DFT results

According to r2SCAN+D3(BJ), MoWS6 (P4cc) (remark: doubtful: the cell and its end members may not have kept one structure) has an energy of mixing from WS3 and MoS3 in the P4/ncc structure of -0.360 meV/atom. At the r2SCAN+D3(BJ) level, tetragonal ordered Mo0.75W0.25S3 (#75) (remark: doubtful: the cell and its end members may not have kept one structure) shows an energy of mixing from WS3 and MoS3 in the P4/ncc structure of -0.112 meV/atom.